revPBE run on Ni2CuSn (Ama2) finished: electronic DOS in a window of about ±0.2 eV centered on the Fermi energy = 0.581 states/eV per atom
DFT (LDA) run on NbMoSe4 (Cm), freestanding sheet, 2L finished: electronic DOS in a window of about ±0.2 eV centered on the Fermi energy = 0.657 states/eV per atom